When NaSc3Cl8 (R-3m) is calculated with r2SCAN+rVV10, the number of electrons in occupied 3d states per Sc atom is 1.5, the DOS-weighted average of E − EF over occupied Sc 3d states is -3.98 eV, the number of electrons in occupied 3p states per Cl atom is 5.5 and the DOS-weighted average of E − EF over occupied Cl 3p states is -5.95 eV.

When MgAg4Ga3 (C2/m) is calculated with r²SCAN, the zz component of the Mg electric-field-gradient tensor in its principal axis system is -0.13 ×10²¹ V/m², the ηQ(Mg) is 0.05, the Mg quadrupolar coupling constant CQ (absolute value) is 0.617 MHz and the highest-frequency Mg NQR line is 0.185 MHz.

We ran r²SCAN on CoPdPt14 (Amm2) and found that its mean Bader effective charge QB of Co is 0.79 e, its mean Bader effective charge QB of Pd is 0.10 e and its mean Bader effective charge QB of Pt is -0.06 e.

When Cs2VO(P2O7) (Pnma) is calculated with r2SCAN+U, the CBM effective mass is 19.00 m₀.